Calculated properties

| crystal | symmetry | case | functional | nearest-neighbor Ca-P distance (charge state 0) [Å] | Δr(Ca) from the lattice site, q = 0 [Å] | nearest-neighbor Ca-P distance (charge state -1) [Å] | Δr(Ca) from the lattice site, q = -1 [Å] |
|---|---|---|---|---|---|---|---|
| Ga3AlP4 | P-43m | calcium on the gallium site, chemically ordered alloy | HSE06 hybrid DFT | 2.66 | 0.31 | 2.64 | 0.04 |